orthorhombic TiHf2TaSi4 (#47) | MACE-MPA-0 (machine-learned potential) | bulk modulus B0 131 GPa
hexagonal Al2SeS (#187) | DFT (LDA) | bulk modulus B0 34 GPa
Mg4SnSiO8 (F-43m) | rigid-ion Morse (force field) | bulk modulus B0 149 GPa
cubic CaMg4Nd (#216) | MACE-MPA-0 (machine-learned potential) (remark: not the ground state) | bulk modulus B0 32 GPa
rhombohedral Cd5SeTe4 (#160) | MACE-MPA-0 (machine-learned potential) | bulk modulus B0 34 GPa
B2 CoAl (Pm-3m) | DFT-PBE | bulk modulus B0 181 GPa; vs experimental value: bulk modulus 162 GPa (CsCl type)
MnPbSTe (R3m) | MACE-MPA-0 (machine-learned potential) (remark: not the ground state; doubtful: it relaxed to a cell whose proportions differ from the given one's by over 8%) | bulk modulus B0 47 GPa
InP (P63/mmc) | DFT-PBE | bulk modulus B0 71 GPa; vs experimental value: InP (F-43m): bulk modulus 72.5 GPa